First-principles data

At the GGA-PBEsol level, tetragonal LaBiO2Te [I4mm, #107] shows an elastic constant C13 of 43.77 GPa, an elastic constant C33 of 97.48 GPa, an elastic constant C44 of 21.46 GPa, a Poisson's ratio (Hill average) of 0.302, a longitudinal speed of sound in a polycrystal of 3.808 km/s and a transverse speed of sound in a polycrystal of 2.027 km/s.